Computed values

Calculations on KNa2InP2O8 [P-3] with DFT-HSE06 yield a calculated energy gap of 5.7 eV. With DFT-r2SCAN, we obtain for Zr5CN4 [P63/mmc] a volume of 12 Å3/atom. Calculations on Ag2Ca5N4 [P4/ncc] with DFT-r2SCAN yield a ρ of 3.76 g/cc, a formation energy with respect to competing phases of 57 meV atom⁻¹ and a cohesive energy of 3.90 eV/atom. With DFT-r2SCAN, we obtain for CsNaCa4SiAs2 [P2/m] a ρ of 2.66 g/cc and a cohesive energy of 3.11 eV/atom.